Calculated properties

amorphous InGaZnO4 with a low mass density of 4.75 g cm⁻³, Ga atom (bonded to 4 O at 1.83 to 1.87 Å) (the lower in coupling of 2 such), melt-quench model no. 5, without defects by DFT (r2SCAN) (remark: such values missed their lab check; a learned potential made the glass) -> ⁷¹Ga QCC (C_Q) -10.0 MHz, η (EFG) 0.49
the aqueous equilibrium [Ni(C2H6O7P2)(H2O)4] ⇌ [Ni(C2H5O7P2)(H2O)4]⁻ + H⁺, ligand, in any protonation state: 1-hydroxyethane-1,1-diphosphonate by r2SCAN-D4/SMD//B3LYP-D4 with no outer waters and a literature proton hydration energy (remark: the same calculation in ωB97M-V/SMD missed its lab check; the method's mean absolute error on like measurements is 4.0 log units) -> acid ionization constant (pK_a) at 25 °C 6.2
α-quartz silicon dioxide (P3_221), complex formed by an O vacancy and substitutional Hf on the Si site, charge -1, spin 1/2, about C1 symmetry, nucleus: Hf with 3 O at 1.96 to 1.97 Å and 1 Si at 2.62 Å, part of the defect and with the most spin by DD-PBE0 on HSE06 geometries (remark: a lower, rearranged state exists) -> spin-up minus spin-down electron count in the atom's Voronoi cell 0.558 electrons
the asymmetric 33.6° grain boundary (-2 -13 5)/(-3 -3 2) (Σ33) in CsCl-type RuAl by DFT (r2SCAN) -> interface excess volume per area 0.28 angstrom, nearest-neighbor Al-Al distance (shortest) 2.53 angstrom, shortest Al-Ru contact 2.38 angstrom, nearest-neighbor Ru-Ru distance (shortest) 2.37 angstrom
Pt2CuIn (P4/mmm), grain-boundary-free, perfectly rough surfaces (p = 0), orientationally averaged by r2SCAN+SOC + a Boltzmann size-effect model (remark: not checked against measurements; its bulk resistivity comes from a calculation that missed its lab check) -> 295 K resistivity of a square nanowire, 5 nm × 5 nm cross-section 42.0 micro-ohm cm, 295 K resistivity of a square nanowire, 10 nm × 10 nm cross-section 25.5 micro-ohm cm, 295 K resistivity of a square nanowire, 20 nm × 20 nm cross-section 17.0 micro-ohm cm, 295 K resistivity of a square nanowire, 50 nm × 50 nm cross-section 11.8 micro-ohm cm
bare AlN(10-10) following chlorine adsorption, 4.3 × 10¹⁴ cm⁻² Cl added, reaction Cl(g) → Cl(surface), 0.93 nm² surface cell by HSE06//r2SCAN+rVV10 (remark: not checked against measurements; a rebuilt layer, which a real surface needn't reach) -> mean energy of reaction for building up this coverage from zero -3.17 eV
zinc-blende GaAs (F-43m), As on Ga's site next to a vacancy of Ga, in its lowest form at each charge by hybrid DFT (HSE06) -> thermodynamic transition level ε(0/-1) relative to the valence band maximum at a hydrostatic volumetric strain of -1.5% 0.299 eV, thermodynamic transition level ε(0/-1) relative to the valence band maximum at a hydrostatic volumetric strain of +1.5% 0.327 eV, thermodynamic transition level 0/-1 above the valence band edge for -2% biaxial strain on (001), in the most stable defect orientation 0.273 eV, thermodynamic transition level 0/-1 above the valence band edge for +2% biaxial strain on (001), in the most stable defect orientation 0.196 eV, ε(0/-1) − E_VBM for the lowest-energy orientation under [110] uniaxial stress at -1% strain 0.274 eV, ε(0/-1) − E_VBM for the lowest-energy orientation under [110] uniaxial stress at +1% strain 0.302 eV
an isolated pair of neutral Kr and I atoms, lowest electronic state found, head-on collision, by centre-of-mass energy by scalar-relativistic Hartree-Fock (remark: not checked against measurements) -> classical turning point at 1 eV 2.755 angstrom, classical turning point at 3 eV 2.380 angstrom, classical turning point at 10 eV 1.975 angstrom, classical turning point at 30 eV 1.609 angstrom, classical turning point at 100 eV 1.253 angstrom, classical turning point at 300 eV 0.955 angstrom
zinc blende GaN with B on 12.5% of the cation sites, stress-free, one quasi-random Ga42B6N48 cell by DFT (PBEsol) (remark: the same calculation in HSE06 missed its lab check) -> calculated bandgap energy (counting any defect levels) 2.08 eV
elementary step AlH(CH3)2Br* + TiBr3* → Ti(CH3)Br3* + AlH(CH3)Br* on the Al-terminated (110) surface of γ-TiAl by harmonic transition-state theory on r2SCAN+rVV10//rev-vdW-DF2 (remark: the same calculation in rev-vdW-DF2 missed its lab check on barriers; a bond is so stretched that an adsorbate may be little more than its pieces; the energy of spin polarization is rev-vdW-DF2's; the path may rise further; the barrier may be far too high, as the path may not begin at the reactant's lowest pose; only an estimate, as no saddle converged; the slab's lower magnetic state isn't used) -> 200 °C forward rate constant per site at unit coverages, log10(k/s⁻¹) 7.6, 300 °C forward rate constant per site at unit coverages, log10(k/s⁻¹) 8.3, 400 °C forward rate constant per site at unit coverages, log10(k/s⁻¹) 8.8
bare Ir(111) slab, Cl atom (bonded to Ta) of intact adsorbed TaCl5, adsorption density 0.98 nm⁻² by RPBE ΔSCF on r2SCAN+rVV10 geometries (remark: not checked against measurements; a charge-transfer final state, so the main line may lie higher) -> chemical shift ΔE_b of the Cl 2p3/2 photoelectron line against TaCl5 vapour (Cl on Ta, 2.27 Å from its non-hydrogen neighbour) once the substrate's work function before adsorption is added -2.78 eV
hydroxylated wurtzite ZnO(0001), with 5.6 bridging OH per nm², reaction O-H* + SnI4 → O-SnI3* + HI (first ligand exchange), 1.08 nm² cell by transition-state theory on HSE06-D3(BJ)//r2SCAN+rVV10 (remark: r2SCAN+rVV10 missed its lab check on barriers; the polar slab has an unscreened field) -> log10 of the rate coefficient in s⁻¹ for the barrier crossing out of an intermediate at 100 °C -20.5, log10 of the rate coefficient in s⁻¹ for the barrier crossing out of an intermediate at 200 °C -13.5, log10 of the rate coefficient in s⁻¹ for the barrier crossing out of an intermediate at 300 °C -9.0, log10 of the rate coefficient in s⁻¹ for the barrier crossing out of an intermediate at 400 °C -5.8